DFT results

When Hf substituting for Sc in ScZrGa2Ge2 in C2 (1 in 6) is calculated with PBEsol, the DOS near EF (about ±0.4 eV) is 0.412 states/eV per atom. When Hf4CN3 in I4/mmm is calculated with PBEsol, the DOS near EF (about ±0.4 eV) is 0.249 states/eV per atom. When CaHfIrZn(110) surface in F-43m (9.4 Å film) is calculated with PBEsol, the E_surf is 0.91 J/m². When TaSiAs(100) surface in P4/nmm (5.2 Å film) is calculated with PET-OMat-S (machine-learned potential), the E_surf is 1.91 J/m². We ran PBEsol on behierite (BTaO4) and found that its D_calc is 8.004 g/cm3, its mean nearest-neighbour distance is 1.566 Å, its a-axis lattice constant is 6.221 Å, its unit-cell edge length c is 5.484 Å and its average bond length from Ta to its 8 closest atoms is 2.069 Å. Experiment gives BTaO4 (I41/amd) a density of 7.86 g/cm³ (behierite) and a = 6.213, c = 5.486 Å (zircon type). We ran SevenNet-0 (machine-learned potential) on a neutral In vacancy (6-fold site) in CdIn2O4 in Imma (28-atom cell, from the pure elements) and found that its energy of formation is 7.82 eV. When chalcopyrite zinc tin arsenide(110) surface (4.1 Å film) is calculated with SCAN (remark: doubtful: it includes the strain energy of another functional's geometry), the E_surf is 0.56 J/m². When a freestanding sheet of ordered Hf0.75Zr0.25Se2 in C2/m (2 layers) is calculated with LDA, the electron affinity χ is 5.35 eV.